Calculated properties

| Crystal | Space group | System | Theory | Density of electronic states g(E) within roughly 0.4 eV on either side of the Fermi level [states/eV per atom] |
|---|---|---|---|---|
| frohbergite (FeTe2) | - | sulfur replacing tellurium, 1 in every 16 substituted | rSCAN | 0.139 |
| WSiC2 | P3m1, trigonal | indium replacing tungsten (site 2 of 2), 12.5% In-doped | DFT-PBEsol | 0.357 |